Calculated properties

r2SCAN predicts that YHPo (P-6m2) has a n(Y 4d) per atom summed over filled states of 2.0, a band center ε_4d − E_VBM of occupied Y states of -2.50 eV, a n(H 1s) per atom summed over filled states of 1.2, a band center ε_1s − E_VBM of occupied H states of -3.53 eV, a n(Po 6p) per atom summed over filled states of 4.4 and a band center ε_6p − E_VBM of occupied Po states of -2.23 eV.

r2SCAN predicts that La6InGe2 (Immm) has a n(La 5d) per atom summed over filled states of 2.1, a normalized first moment of the occupied La 5d projected density of states about EF of -1.31 eV, a n(La 4f) per atom summed over filled states of 0.1, a normalized first moment of the occupied La 4f projected density of states about EF of -1.06 eV, a n(In 5s) per atom summed over filled states of 1.2 and a normalized first moment of the occupied In 5s projected density of states about EF of -5.29 eV.

r2SCAN predicts that PtRh₉Cr₂ (P-1) has a n(Cr 3d) per atom summed over filled states of 4.9, a normalized first moment of the occupied Cr 3d projected density of states about EF of -2.20 eV, a n(Rh 4d) per atom summed over filled states of 8.2, a normalized first moment of the occupied Rh 4d projected density of states about EF of -3.04 eV, a n(Pt 5d) per atom summed over filled states of 8.8 and a normalized first moment of the occupied Pt 5d projected density of states about EF of -4.00 eV.

r2SCAN+rVV10 gives C₁₃H₁₇ClN₄O₃ (P-1) a n(N 2p) per atom summed over filled states of 3.0, a band center ε_2p − E_VBM of occupied N states of -5.54 eV, a n(Cl 3p) per atom summed over filled states of 5.7 and a band center ε_3p − E_VBM of occupied Cl states of -0.43 eV.

r2SCAN+rVV10 gives C₄H₁₀Cl₃N₂O₂U (P-1) a n(N 2p) per atom summed over filled states of 3.5, a band center ε_2p − E_VBM of occupied N states of -6.17 eV, a n(H 1s) per atom summed over filled states of 0.5, a band center ε_1s − E_VBM of occupied H states of -8.68 eV, a n(U 6d) per atom summed over filled states of 1.3 and a band center ε_6d − E_VBM of occupied U states of -5.95 eV.

r2SCAN predicts that Cu₅Pt₂Ge (Pbam) has a n(Pt 5d) per atom summed over filled states of 9.1, a normalized first moment of the occupied Pt 5d projected density of states about EF of -3.95 eV, a n(Cu 3d) per atom summed over filled states of 9.8, a normalized first moment of the occupied Cu 3d projected density of states about EF of -3.02 eV, a n(Ge 4s) per atom summed over filled states of 1.5 and a normalized first moment of the occupied Ge 4s projected density of states about EF of -9.77 eV.

r2SCAN+U predicts that MnS₃O₉ (Cc) has a n(Mn 3d) per atom summed over filled states of 5.1, a band center ε_3d − E_VBM of occupied Mn states of -2.13 eV, a n(S 3p) per atom summed over filled states of 1.6, a band center ε_3p − E_VBM of occupied S states of -6.51 eV, a n(O 2p) per atom summed over filled states of 4.8 and a band center ε_2p − E_VBM of occupied O states of -3.90 eV.

r2SCAN predicts that AlZn₂IrSc₄ (R-3m) has a n(Sc 3d) per atom summed over filled states of 2.0, a normalized first moment of the occupied Sc 3d projected density of states about EF of -1.98 eV, a n(Ir 5d) per atom summed over filled states of 8.1, a normalized first moment of the occupied Ir 5d projected density of states about EF of -2.94 eV, a n(Zn 3d) per atom summed over filled states of 9.9 and a normalized first moment of the occupied Zn 3d projected density of states about EF of -7.38 eV.

r2SCAN gives Nb5Ga2Sb (I4/mcm) a n(Nb 4d) per atom summed over filled states of 4.3, a normalized first moment of the occupied Nb 4d projected density of states about EF of -2.15 eV, a n(Ga 4s) per atom summed over filled states of 1.0, a normalized first moment of the occupied Ga 4s projected density of states about EF of -7.26 eV, a n(Ga 4p) per atom summed over filled states of 2.3 and a normalized first moment of the occupied Ga 4p projected density of states about EF of -2.97 eV.

r2SCAN predicts that CeSrGe₂O₇ (C2) has a n(Ce 5d) per atom summed over filled states of 1.4, a band center ε_5d − E_VBM of occupied Ce states of -2.35 eV, a n(Ce 4f) per atom summed over filled states of 0.9, a band center ε_4f − E_VBM of occupied Ce states of -0.93 eV, a n(Ge 4s) per atom summed over filled states of 0.6 and a band center ε_4s − E_VBM of occupied Ge states of -6.37 eV.

r2SCAN gives Ga₄Ir₂Co (R-3m) a n(Co 3d) per atom summed over filled states of 7.9, a normalized first moment of the occupied Co 3d projected density of states about EF of -1.91 eV, a n(Ir 5d) per atom summed over filled states of 8.1, a normalized first moment of the occupied Ir 5d projected density of states about EF of -3.12 eV, a n(Ga 4s) per atom summed over filled states of 1.0 and a normalized first moment of the occupied Ga 4s projected density of states about EF of -7.55 eV.

r2SCAN gives Al₂Rh₂NiFeTi₂ (P-4m2) a n(Rh 4d) per atom summed over filled states of 8.4, a normalized first moment of the occupied Rh 4d projected density of states about EF of -3.58 eV, a n(Al 3p) per atom summed over filled states of 2.5 and a normalized first moment of the occupied Al 3p projected density of states about EF of -3.65 eV.